DFT results

the reaction Co(CO)3(NO)(g) + 3/2 O2(g) → Co(s) + 3 CO2(g) + NO(g) by ωB97M-V with measured sublimation enthalpies (remark: this method missed its lab check) → change in enthalpy on reaction, ΔH, at 298 K -8.17 eV